Simulation summary

* N at the Σ7 (321)[-111] symmetric tilt grain boundary in bcc Mo, one solute atom per 0.93 nm²: DFT-r2SCAN (remark: only its sign was checked against measurements) Rice-Wang change in the work of separation per solute atom (negative if embrittling) (solute at its most stable site on either fracture surface) -0.61 eV, change in the work of separation per area (solute at its most stable site on either fracture surface) -0.11 J/m²
* Mo solute atom at the Σ3 (112) symmetric tilt grain boundary about [1-10] in fcc Rh, one solute atom per 0.71 nm²: DFT-r2SCAN (remark: only its sign was checked against measurements) Rice-Wang change in the work of separation per solute atom (negative if embrittling) (solute at its most stable site on either fracture surface) -0.26 eV, change in the work of separation per area (solute at its most stable site on either fracture surface) -0.06 J/m²
* Zr solute at the (10-12)[1-210] symmetrical tilt grain boundary in hcp Ru, one solute atom per 0.69 nm²: DFT-r2SCAN (remark: only its sign was checked against measurements) Rice-Wang change in the work of separation per solute atom (negative if embrittling) (solute at its most stable site on either fracture surface) -0.58 eV, change in the work of separation per area (solute at its most stable site on either fracture surface) -0.14 J/m²
* interstitial C at the (211) twin boundary in θ-CuAl2, one solute atom per 0.74 nm²: DFT-r2SCAN (remark: not checked against measurements) Rice-Wang change in the work of separation per solute atom (negative if embrittling) (solute at its most stable site on either fracture surface) -0.18 eV, change in the work of separation per area (solute at its most stable site on either fracture surface) -0.04 J/m², free-surface segregation energy from an interstitial site in bulk CuAl2 (negative if bound) (solute at its most stable site on either fracture surface) -0.38 eV
* H at the Σ5 (210)[001] symmetric tilt grain boundary in fcc Cu, one solute atom per 0.86 nm²: RPBE (remark: only its sign in r2SCAN was checked against measurements) Rice-Wang change in the work of separation per solute atom (negative if embrittling) (solute at its most stable site on either fracture surface) -0.37 eV
* S at the Σ9 (114)[1-10] symmetric tilt grain boundary in fcc Ir, one solute atom per 1.25 nm²: DFT-PBEsol (remark: only its sign in r2SCAN was checked against measurements; the parted cell's thin grains changed as it relaxed) Rice-Wang change in the work of separation per solute atom (negative if embrittling) (solute at its most stable site on either fracture surface) -3.32 eV
* interstitial C at the coincidence interface of tetragonal MoSi2(110) with Ru(0001), one solute atom per 1.24 nm², matched at 7:19 surface cells, rotated by 4.2°, Ru strained by 1.6% and 1.3%: DFT-r2SCAN (remark: this method missed its lab check; an idealized interface, with no sites tried inside the Ru; the conductor would break within itself first) Rice-Wang change in the work of separation per solute atom (negative if embrittling) (solute on the Ru fracture surface) -1.04 eV, change in the work of separation per area (solute on the Ru fracture surface) -0.13 J/m²
* NiAl (CsCl prototype), Σ5 (210)[001] symmetric tilt GB, S on Ni site, one solute atom per 0.73 nm²: DFT-r2SCAN (remark: not checked against measurements; the host has moments that may be an artifact) Rice-Wang change in the work of separation per solute atom (negative if embrittling) (solute at its most stable site on either fracture surface) -3.17 eV, change in the work of separation per area (solute at its most stable site on either fracture surface) -0.69 J/m², free-surface segregation energy from a substitutional site in bulk NiAl (negative if bound) (solute at its most stable site on either fracture surface) -4.66 eV
* B-doped Σ5 (210)[001] symmetric tilt grain boundary of bcc W, one solute atom per 0.90 nm²: RPBE (remark: only its sign in r2SCAN was checked against measurements) Rice-Wang change in the work of separation per solute atom (negative if embrittling) (solute at its most stable site on either fracture surface) 0.35 eV
* Cl substituting for Ru at the Σ5 (210)[001] symmetric tilt grain boundary in CsCl-type RuAl, one solute atom per 1.19 nm²: DFT-PBEsol (remark: not checked against measurements) Rice-Wang change in the work of separation per solute atom (negative if embrittling) (solute at its most stable site on either fracture surface) -2.95 eV
* Cl at the Cu(111)/C-terminated 3C-SiC(-1-1-1) coincidence interface, one solute atom per 0.72 nm², matched at 13:9 surface cells, rotated by 13.9°, SiC strained by -1.4% and -1.4%: DFT-r2SCAN (remark: this method missed its lab check; an idealized interface, with no sites tried inside the SiC; includes a transfer of charge that parted faces wouldn't have) Rice-Wang change in the work of separation per solute atom (negative if embrittling) (solute on the SiC fracture surface) -2.85 eV, change in the work of separation per area (solute on the SiC fracture surface) -0.63 J/m²